Computed values

hydroxylated m-ZrO2(-111) slab carrying 4.5 bridging OH per nm², tetrakis(dimethylamido)hafnium adsorbed on a full inhibitor layer of butylphosphonic acid (bound by BuPO3H2 + OH* → PC4H10O3* + H2O; 4.5 per nm²), less one molecule per cell,, 1.33 nm² of surface per supercell / r2SCAN+rVV10 (remark: the reference layer relaxed to a lower form) / shortest distance from the molecule's Hf to an inhibitor's H 3.08 Å / height of the precursor's Hf above the undisturbed layer's top heavy atom 1.7 Å / net Bader charge of the adsorbed molecule 0.02 e